According to DFT (r2SCAN), intermetallic Pd2PtZn5 (#139) (remark: metallic, and in good metals electrons carry most of the heat) has a bulk over shear modulus of 3.13, a longitudinal sound speed of 4.46 km/s, a transverse sound speed of 2.11 km/s, a mean sound speed of 2.37 km/s, a Debye temperature of 293 K and a minimum lattice thermal conductivity of 0.83 W/(m K).